Computed values

With GAM, we obtain for AlIr6Nb2Si3 [I4mm] a formation energy from the elements of -0.88 eV atom⁻¹.

With DFT-HSE06, we obtain for TaCu2LiS4 [P-42m] an effective mass of electrons of 1.04 m₀.

Calculations on a neutral Ni-on-As antisite in Ca6NiAs2 [P-62m] (27-atom cell, from the pure elements) with MACE-MPA-0 (machine-learned potential) yield an E_f of 3.01 eV.

Calculations on a two-dimensional (2D) nanosheet of Au3TlO6 [C2/m] (2 layers) with HSE06+D3 yield an EA of 4.64 eV.

With WC, we obtain for ordered In0.5Ga0.5S(001) [C2/c] (11.9 Å film) a surface energy per unit area of 0.49 J/m^2.

Calculations on ZnCd3STe3 [Amm2] with DFT-HSE06 yield a calculated E_gap of 0.87 eV.

Calculations on the (100) surface of Cu3Ge [I4/mmm] (11.0 Å film) with HISS yield a calculated E_gap of 0.00 eV.

Calculations on IrBa3O6(010) [C2/m] (12.0 Å film) with DFT-HSE06 (remark: not the ground state) yield a net magnetic moment μ of 0.30 Bohr magnetons per atom.